First-principles data

Ge7Si (P3m1, #156) was studied in PBE0, where its theoretical direct gap Eg,dir equals 1.324 eV.
SrBaZr2O6 (Pmm2, #25) was studied in HSE06@PBE, where its theoretical direct gap Eg,dir equals 5.461 eV.
Zr2GeSiO8 (I-4) (+2% biaxial strain in the (100) plane) was studied in GGA-PBE, where its CBM effective mass equals 1.38 mₑ.
Within GGA-PBEsol, Ti3Ta2Ru4Cu (P4mm, #99) ((001) in-plane biaxial strain of +1.6%) is found to have a mean atomic volume of 14.8 Å³ per atom.
tungstenite (WS2) (P63/mmc, #194) was studied in optB88-vdW, where its incompressibility equals 62 GPa. When it is measured, the bulk modulus is 61 GPa.
Within GFN1-xTB (tight binding), PbSi9 (I-4m2) is found to have an average DOS within approximately ±0.2 eV of the Fermi level of 0.184 states/eV per atom.
Sn2S3Se (P3m1, #156) (at p = 4 GPa) was studied in optB88-vdW, where its theoretical VBM–CBM gap equals 0.33 eV.
Within r²SCAN, α-PtO2 (P-3m1) (+2.4% biaxial strain in the (0001) plane) is found to have a theoretical direct gap Eg,dir of 2.149 eV.